- SnCs2Cl2At2 (I4/mmm, No. 139): TM directionally averaged hole effective mass (harmonic mean) 0.349 m_e
- MgCd3Se4 (P-43m): PBEsol directionally averaged hole effective mass (harmonic mean) 0.242 m_e, mixing enthalpy with respect to F-43m CdSe and F-43m MgSe 2.068 meV atom⁻¹
- HfP2O6Cl2 (P-3m1, No. 164): rev-vdW-DF2 (remark: doubtful: two programs disagree under rev-vdW-DF2) directionally averaged hole effective mass (harmonic mean) 4.891 m_e
- B4PN3 (Imm2, No. 44): HSE06 directionally averaged hole effective mass (harmonic mean) 0.765 m_e
- BaGeP2 (I-42d): PBEsol directionally averaged hole effective mass (harmonic mean) 0.342 m_e, GH 23.63 GPa, isotropic Young's modulus in the Voigt–Reuss–Hill (VRH) scheme 61.37 GPa, elastic modulus C11 110.7 GPa, elastic modulus C12 55.47 GPa
- SnTiSrBaO6 (F-43m, No. 216): r2SCAN (remark: doubtful) directionally averaged hole effective mass (harmonic mean) 1.131 m_e
- BiCuSrSe3 (P21/m, No. 11): PBEsol (remark: doubtful) directionally averaged hole effective mass (harmonic mean) 1.156 m_e
- InGaAl6Sb8 (Cm): r2SCAN directionally averaged hole effective mass (harmonic mean) 0.198 m_e, mixing enthalpy with respect to P3m1 InAl3Sb4 and P3m1 GaAl3Sb4 -0.245 meV atom⁻¹
- SiGeS4 (I41/a): vdW-DF directionally averaged hole effective mass (harmonic mean) 1.106 m_e, GH 15.79 GPa, isotropic Young's modulus in the Voigt–Reuss–Hill (VRH) scheme 40.19 GPa, highest Γ-point phonon frequency of the simulation cell 558.9 cm-1, ν (Hill average) 0.272
- ScSbSe3 (P21/m, No. 11): BEEF-vdW directionally averaged hole effective mass (harmonic mean) 0.844 m_e
- ZrHf4SSe9 (Cm, No. 8): r²SCAN+D3(BJ) directionally averaged hole effective mass (harmonic mean) 0.567 m_e, mixing enthalpy with respect to Cm Hf5SSe9 and Cm Zr5SSe9 1.565 meV atom⁻¹
- ZnBa2PAs (P21/m, No. 11): PBEsol directionally averaged hole effective mass (harmonic mean) 0.193 m_e, GH 13.16 GPa, isotropic Young's modulus in the Voigt–Reuss–Hill (VRH) scheme 34.53 GPa, highest Γ-point phonon frequency of the simulation cell 344.8 cm-1, ν (Hill average) 0.312, longitudinal wave velocity of the polycrystalline aggregate 3.138 km/s
- Ag3AsO3 (R3c, No. 161): PBEsol directionally averaged hole effective mass (harmonic mean) 1.164 m_e
- Al2AgCuS3Te (P1, No. 1): r2SCAN (remark: doubtful) directionally averaged hole effective mass (harmonic mean) 0.632 m_e
- K2MnH6 (Fm-3m): r2SCAN (remark: doubtful) directionally averaged hole effective mass (harmonic mean) 3.023 m_e
- Be8Se7O (P3m1, No. 156): r2SCAN directionally averaged hole effective mass (harmonic mean) 0.475 m_e, 50th-percentile optical transition energy 7.190 eV, mixing enthalpy with respect to P63mc BeO and P63mc BeSe 143.2 meV atom⁻¹